{"compound": "the reaction Ta(NH2)(HF)F3* → Ta(NH2)F3* + HF* on N-terminated ε-TaN(10-11)", "method": "rev-vdW-DF2", "remark": "freeing the products takes more than this barrier; a reactant or product has no intact minimum", "TS Ta···F distance (bond cleavage) [angstrom]": 3.50, "transition-state imaginary-mode wavenumber with immobile slab atoms, sign dropped [cm-1]": 28, "net adsorbate charge at the transition state from Bader analysis [e]": -0.65, "ΔE_ZPE‡ for the forward reaction [eV]": -0.01}